| formula | space group | system | theory | result |
|---|---|---|---|---|
| trigonal HfOTe | No. 156 | - | r²SCAN+rVV10 | E_f -2.08 eV/atom |
| orthorhombic InB7P8 | No. 25 | at p = 1.5 GPa | PBE+D3(BJ) | atomic volume 15.8 Å3/atom |
| trigonal ordered Cd0.5Hg0.5S | No. 156 | -1% [11-20] uniaxial strain | PBEsol | atomic volume 25.1 Å3/atom |
| orthorhombic ordered Hf0.5Zr0.5NbO4 | No. 21 | - | HSE06 | calculated band-gap energy 0.00 eV |
| hexagonal intermetallic YHf2Zr | No. 187 | - | PET-MAD-S 1.6 (machine-learned potential) | atomic volume 24.6 Å3/atom |
| orthorhombic Ba4Co2O7 (barium cobalt oxide) | No. 64 | - | PBE+U | calculated lowest unoccupied minus highest occupied band energy on the Brillouin-zone sampling grid (can exceed the band gap, 0 if smaller than 0.1 eV) 1.67 eV |
| rhombohedral In4NAs3 | No. 160 | - | PBE | mass per unit volume 5.565 g/cm³; average nearest-neighbor distance ⟨d_NN⟩ 2.491 Å; unit-cell parameter a 4.180 Å; c lattice constant 41.29 Å; average first-shell bond length around the In site 2.560 Å |
| hexagonal VSSe | No. 187 | biaxially strained by -1% in the (0001) plane | r²SCAN+rVV10 | magnetization M 0.31 μ_B/atom |